DFT results

Crystal  Space group  System  Method  Remark  Result
rhombohedral Ca2Y2Au3  R-3m  V_Ca^{0}, 28-atom supercell  r²SCAN  -  D(E) averaged from about 0.4 eV below to about 0.4 eV above EF 0.749 states/eV per atom
rhombohedral Zr2TiMoC4  R3m  Ge_C (next to 3 Mo and 3 Zr), sublattice concentration 1/16  OFR2  doubtful: the cell, or its vacuum, may be too small for this result  D(E) averaged from about 0.4 eV below to about 0.4 eV above EF 0.227 states/eV per atom
monoclinic MoReS3Te  Pm  Li_i^{0}, 24-atom supercell  HISS  -  D(E) averaged from about 0.4 eV below to about 0.4 eV above EF 0.283 states/eV per atom
triclinic Zr4N3  P-1  P_N (site 1 of 2), sublattice concentration 1/12  HSEsol  -  D(E) averaged from about 0.4 eV below to about 0.4 eV above EF 0.306 states/eV per atom
monoclinic Pd2AsTe  P21/c  -  AM05  -  D(E) averaged from about 0.4 eV below to about 0.4 eV above EF 0.477 states/eV per atom
cubic NbMn4In  F-43m  -  GGA-PBEsol  -  D(E) averaged from about 0.4 eV below to about 0.4 eV above EF 1.157 states/eV per atom; near-EF spin polarization 34.19 %; maximum spin magnetic moment on a single atom 0.832 Bohr magnetons
triclinic Sn3AsTe2  P-1  P_Te, sublattice concentration 1/12  HSE  -  D(E) averaged from about 0.4 eV below to about 0.4 eV above EF 0.398 states/eV per atom
tetragonal TiCo2Al3  P4/mmm  Zn_Al (8-fold site), sublattice concentration 1/12  HSE  -  D(E) averaged from about 0.4 eV below to about 0.4 eV above EF 0.352 states/eV per atom
La2Ni2Ga  Cmmm  neutral La vacancy, 30-atom cell  GGA-PBEsol  -  D(E) averaged from about 0.4 eV below to about 0.4 eV above EF 0.769 states/eV per atom
monoclinic LiRuBi2O6  P21/c  -  GGA-PBEsol  not the ground state  D(E) averaged from about 0.4 eV below to about 0.4 eV above EF 0.344 states/eV per atom; near-EF spin polarization -7.83 %; maximum spin magnetic moment on a single atom 1.332 Bohr magnetons
rhombohedral Hf7C3  R-3m  -  GGA-PBEsol  -  D(E) averaged from about 0.4 eV below to about 0.4 eV above EF 0.588 states/eV per atom
cubic Ta3NbRh12  Im-3m  -  MS1  -  D(E) averaged from about 0.4 eV below to about 0.4 eV above EF 0.470 states/eV per atom; ΔH_mix relative to TaRh3 (Pm-3m) and NbRh3 (Pm-3m) 0.224 meV per atom
Mg5Pd2Cu  Pbam  -  r²SCAN+rVV10  -  D(E) averaged from about 0.4 eV below to about 0.4 eV above EF 0.314 states/eV per atom
Cr4BiSe8  R-3m  neutral B interstitial, 26-atom cell  GGA-PBEsol  -  D(E) averaged from about 0.4 eV below to about 0.4 eV above EF 0.423 states/eV per atom; near-EF spin polarization 38.59 %; net μ_spin per cell 21.05 Bohr magnetons; maximum spin magnetic moment on a single atom 3.077 Bohr magnetons
1T-titanium(IV) sulfide  -  -  DFT-LDA  -  D(E) averaged from about 0.4 eV below to about 0.4 eV above EF 0.264 states/eV per atom
Fe2CoGe  F-43m  Mo substituting for Ge, 25% Mo  r²SCAN  doubtful  D(E) averaged from about 0.4 eV below to about 0.4 eV above EF 0.511 states/eV per atom; near-EF spin polarization 2.44 %; net μ_spin per cell 22.06 Bohr magnetons; maximum spin magnetic moment on a single atom 2.966 Bohr magnetons
tetragonal CaYSn2  P4/mmm  -  WC  -  D(E) averaged from about 0.4 eV below to about 0.4 eV above EF 0.603 states/eV per atom
TiTa5W6  C2/m  neutral O interstitial, 24-atom cell  GAM  -  D(E) averaged from about 0.4 eV below to about 0.4 eV above EF 0.685 states/eV per atom
η2-AlCu  -  Sn_Cu (site 3 of 3), sublattice concentration 1/15  r²SCAN+SOC  -  D(E) averaged from about 0.4 eV below to about 0.4 eV above EF 0.232 states/eV per atom
L12 Ni3Sn  -  -  SCAN+rVV10  -  D(E) averaged from about 0.4 eV below to about 0.4 eV above EF 0.753 states/eV per atom
tetragonal CaZn2AlSi  I-4m2  V_Ca^{0}, 25-atom supercell  r²SCAN  -  D(E) averaged from about 0.4 eV below to about 0.4 eV above EF 0.256 states/eV per atom
monoclinic HfZr2NbN4  P2/m  C_N (next to 2 Hf, 1 Nb and 3 Zr), sublattice concentration 1/16  r²SCAN  -  D(E) averaged from about 0.4 eV below to about 0.4 eV above EF 0.354 states/eV per atom
rhombohedral Mg2IrCu3  R-3m  -  mBEEF  -  D(E) averaged from about 0.4 eV below to about 0.4 eV above EF 0.417 states/eV per atom
HfZrSe2Te2  P-3m1  neutral Hf-on-Zr antisite, 48-atom cell  DFT-LDA  -  D(E) averaged from about 0.4 eV below to about 0.4 eV above EF 0.238 states/eV per atom